Simulation summary

Crystal & Space group & Theory & Energy of formation [eV/atom] \\
\hline
Ti3SBr6Cl & P3m1 & r2SCAN+U+rVV10 & -1.48 \\
GaAl8 & I4/mmm & r²SCAN & 0.03 \\
intermetallic Mg$_{2}$Au$_{2}$Bi & P4/mbm, No. 127 & r²SCAN & -0.40 \\
intermetallic Pt$_{3}$Ag$_{2}$ & I4/mmm, No. 139 & r²SCAN & -0.01 \\
lanthanum nickel aluminum silicide (La$_{3}$NiAl$_{3}$Si$_{2}$) & P$\bar{6}$2m, No. 189 & r²SCAN & -0.63 \\
NdSbOSe$_{2}$ & P4/nmm, No. 129 & r2SCAN+rVV10 & -1.82 \\
Sr2Ca6IrPd & Fm-3m & r²SCAN & -0.26 \\
mercury tin bromide (HgSn$_{2}$Br$_{4}$) & Cc, No. 9 & r2SCAN+rVV10 & -0.63 \\
NiTiTeO6 & P-31c & r2SCAN+U & -1.86 \\
intermetallic YFe$_{2}$Co & R$\bar{3}$m, No. 166 & r²SCAN & -0.07 \\
Na2CdPb & F-43m & r²SCAN & -0.23 \\
Rb2PdSb2 & Cmcm & r2SCAN+rVV10 & -0.57 \\
lanthanum aluminum oxide (La$_{3}$Al$_{5}$O$_{12}$) & Ia$\bar{3}$d, No. 230 & r²SCAN & -3.47 \\
Ti2TaPd3 & Cmmm & r²SCAN & -0.43 \\
C$_{10}$H$_{10}$Cl$_{2}$O$_{3}$ & P2$_{1}$, No. 4 & r2SCAN+rVV10 & -0.30 \\
La3YMg & C2/m & r²SCAN & -0.03 \\
lithium thallium yttrium chloride (LiTl$_{2}$YCl$_{6}$) & P2$_{1}$/c, No. 14 & r2SCAN+rVV10 & -2.02 \\
yttrium palladium indium germanide (Y$_{3}$PdIn$_{3}$Ge$_{2}$) & P$\bar{6}$2m, No. 189 & r²SCAN & -0.80 \\
intermetallic SrAg$_{2}$ZnIn & Imm2, No. 44 & r²SCAN & -0.27 \\
thallium copper titanium selenide (TlCuTiSe$_{3}$) & P2$_{1}$/m, No. 11 & r²SCAN & -0.87 \\
C11H17CoNO7S2 & C2/c & r2SCAN+rVV10 & -0.44 \\
hafnium vanadium silicide (HfVSi) & I4/mmm, No. 139 & r²SCAN & -0.77 \\
rubidium indium neptunium bromide (RbIn$_{2}$NpBr$_{6}$) & R3, No. 146 & r2SCAN+rVV10 & -1.42 \\
calcium manganese copper germanide (Ca$_{2}$Mn$_{3}$CuGe$_{4}$) & P$\bar{4}$m2, No. 115 & r²SCAN & -0.48 \\
Zr3NiCu2Al3 & P-62m & r²SCAN & -0.57 \\
TiIBr & Pmn2$_{1}$, No. 31 & r2SCAN+U+rVV10 & -1.24 \\
intermetallic CaIn$_{3}$Bi$_{2}$ & C2/c, No. 15 & r2SCAN+rVV10 & -0.28 \\
magnesium manganese hafnium oxide (Mg$_{2}$MnHfO$_{6}$) & R3, No. 146 & r2SCAN+U & -2.91 \\
intermetallic Hf$_{2}$MnGa & P4/mmm, No. 123 & r²SCAN & -0.29 \\
niobium oxide dibromide & C2, No. 5 & r2SCAN+rVV10 & -1.78 \\
C$_{26}$H$_{22}$MnN$_{12}$ & P$\bar{1}$, No. 2 & r2SCAN+rVV10 & 0.03 \\
intermetallic Ti$_{3}$Nb$_{3}$Sn$_{2}$ & Pmm2, No. 25 & r²SCAN & -0.27 \\